First-principles data

In$_2$SeS (Pmn2$_1$)
functional: r2SCAN+rVV10
magnetic moment per atom: 0.0 Bohr magnetons per atom

Ga$_2$Sn$_2$O$_7$ (P2$_1$/c)
functional: r2SCAN+rVV10
magnetic moment per atom: 0.0 Bohr magnetons per atom